Calculated properties

compound & system & method & remark & binding energy E$_b$ of the hafnium 4f7/2 level with respect to the vacuum level of the surface without adsorbates (calibrated to one measured line) [eV] \\
\hline
($\bar{1}$11)-oriented monoclinic HfO$_2$ with a hydroxylated surface holding 2.3 terminal OH, 2.3 bridged OH and 2.3 H$_2$O per square nanometre & surface Hf atom (bonded to 6 O, and to N of the adsorbate; 1.9 Å below the adsorbate-free surface's top heavy atom) beside the adsorbed product of the step O-H* + SiH2(NEt2)2 → O-SiH2(NEt2)* + HNEt2, adsorbed at an areal density of 0.76/nm² & r²SCAN ΔSCF on r²SCAN+rVV10 geometries & its lab check passed, but had no case like this; its calibration, in a metal, may not carry over; the product may have lower forms; less sure for a transition metal in a compound & 21.20 \\